Calculated properties

compound & case & method & remark & result \\
\hline
amorphous In-Ga oxide (In:Ga = 1:5) & O atom (bonded to 3 Ga; 3.76 Å from the defect) at interstitial H (charge -1; as a hydroxyl; nearest metals Ga at 2.4 Å, Ga at 2.4 Å, In at 2.5 Å, In at 2.6 Å and Ga at 3.0 Å) & LAK on r²SCAN geometries & such values missed their lab check; a learned potential made the glass; metals trap two of the electrons, and in HSE06 such forms are almost never as stable as charge +1 & ¹⁷O quadrupolar coupling constant C_Q 2.46 MHz \\
amorphous In-Ga oxide (In:Ga = 1:1) & O atom (bonded to 1 In and 2 Ga; 3.43 Å from the defect) at an O vacancy (charge 0; the missing O was bonded to 3 In and 1 Ga; nearest metals Ga at 1.7 Å, In at 2.0 Å, In at 2.5 Å, In at 2.7 Å and In at 3.2 Å) & HSE06 on r²SCAN geometries & such values missed their lab check; a learned potential made the glass; it may ionize in a larger cell & ¹⁷O quadrupolar coupling constant C_Q 5.08 MHz \\
gallium zinc oxide (amorphous, 5 Ga per 1 Zn) & O atom (bonded to 3 Ga; 3.74 Å from the defect) at interstitial H (charge -1; as a hydroxyl; nearest metals Ga at 2.4 Å, Ga at 2.6 Å, Ga at 2.6 Å, Ga at 2.8 Å and Zn at 2.8 Å) & DFT (r2SCAN) & such values missed their lab check; a learned potential made the glass; it may ionize in a larger cell; metals trap two of the electrons, and in HSE06 such forms are almost never as stable as charge +1; includes a lasting rearrangement of the glass & ¹⁷O quadrupolar coupling constant C_Q 6.28 MHz; EFG asymmetry parameter η 0.09 \\
amorphous InGaZnO4 of low density (4.75 g/cm³) & O atom (bonded to 2 In and 2 Zn; 3.16 Å from the defect) at interstitial H (charge -1; as a hydroxyl; nearest metals In at 2.5 Å, Zn at 2.6 Å, In at 2.8 Å, Zn at 2.8 Å and Zn at 2.8 Å) & DFT (r2SCAN) & such values missed their lab check; a learned potential made the glass; metals trap two of the electrons, and in HSE06 such forms are almost never as stable as charge +1; includes a lasting rearrangement of the glass; the sign means little, as η is near 1 & ¹⁷O quadrupolar coupling constant C_Q -1.72 MHz; EFG asymmetry parameter η 0.92 \\
amorphous In-Ga-Zn oxide (In:Ga:Zn = 1:1:2) & O atom (bonded to 3 Ga; 3.79 Å from the defect) at interstitial H (charge -1; as a hydroxyl; nearest metals Ga at 2.4 Å, In at 2.7 Å, In at 2.8 Å, Zn at 3.0 Å and In at 3.0 Å) & LAK on r²SCAN geometries & such values missed their lab check; a learned potential made the glass; it may ionize in a larger cell; metals trap two of the electrons, and in HSE06 such forms are almost never as stable as charge +1; includes a lasting rearrangement of the glass & ¹⁷O quadrupolar coupling constant C_Q 5.34 MHz \\
gallium zinc oxide (amorphous, 2 Ga per 1 Zn) & O atom (bonded to 3 Ga at 1.83 to 1.87 Å), defect-free, quenched sample 2 & r²SCAN with semicore states & such values missed their lab check; a learned potential made the glass & ¹⁷O quadrupolar coupling constant C_Q 5.57 MHz \\
amorphous multicomponent oxide with In, Ga and Zn cations in a mole ratio of 2:3:1 & O atom (bonded to 2 In and 2 Ga at 1.97 to 2.22 Å), defect-free, quenched sample 2 & LAK on r²SCAN geometries & such values missed their lab check; a learned potential made the glass; the sign means little, as η is near 1 & ¹⁷O quadrupolar coupling constant C_Q -2.17 MHz \\
amorphous multicomponent oxide with In, Ga and Zn cations in a mole ratio of 4:1:1 & O atom (bonded to 3 In; 2.63 Å from the defect) at an O vacancy (charge 0; the missing O was bonded to 3 In and 1 Ga; nearest metals Ga at 1.5 Å, In at 1.8 Å, In at 2.3 Å, In at 2.8 Å and In at 3.8 Å) & DFT (r2SCAN) & such values missed their lab check; a learned potential made the glass; the sign means little, as η is near 1 & ¹⁷O quadrupolar coupling constant C_Q 5.01 MHz; EFG asymmetry parameter η 0.99 \\
amorphous multicomponent oxide with In, Ga and Zn cations in a mole ratio of 4:2:3 & O atom (bonded to 2 In, 1 Ga and 1 Zn; 3.98 Å from the defect) at interstitial H (charge -1; as H on metal; nearest metals In at 1.9 Å, In at 2.1 Å, In at 3.0 Å, Zn at 3.3 Å and Ga at 3.6 Å) & LAK on r²SCAN geometries & such values missed their lab check; a learned potential made the glass; usually not the lowest form at this charge & ¹⁷O quadrupolar coupling constant C_Q -2.52 MHz \\
amorphous Ga2O3 & O atom (bonded to 3 Ga; 3.57 Å from the defect) at interstitial H (charge -1; as a hydroxyl; nearest metals Ga at 2.0 Å, Ga at 2.5 Å, Ga at 2.5 Å, Ga at 3.1 Å and Ga at 3.7 Å) & LAK on r²SCAN geometries & such values missed their lab check; a learned potential made the glass; metals trap two of the electrons, and in HSE06 such forms are almost never as stable as charge +1 & ¹⁷O quadrupolar coupling constant C_Q 4.15 MHz \\
amorphous In-Ga-Zn oxide (In:Ga:Zn = 5:1:3) & O atom (bonded to 2 In and 2 Zn at 1.98 to 2.20 Å), defect-free, quenched sample 1 & r²SCAN with semicore states & such values missed their lab check; a learned potential made the glass & ¹⁷O quadrupolar coupling constant C_Q 2.42 MHz \\
amorphous In-Ga-Zn oxide (In:Ga:Zn = 1:3:2) & O atom (bonded to 2 Ga and 1 Zn; 3.79 Å from the defect) at interstitial H (charge -1; as a hydroxyl; nearest metals Zn at 2.2 Å, Ga at 2.5 Å, Ga at 2.7 Å, In at 2.8 Å and Ga at 3.0 Å) & LAK on r²SCAN geometries & such values missed their lab check; a learned potential made the glass; it may ionize in a larger cell; metals trap two of the electrons, and in HSE06 such forms are almost never as stable as charge +1; includes a lasting rearrangement of the glass & ¹⁷O quadrupolar coupling constant C_Q 4.52 MHz \\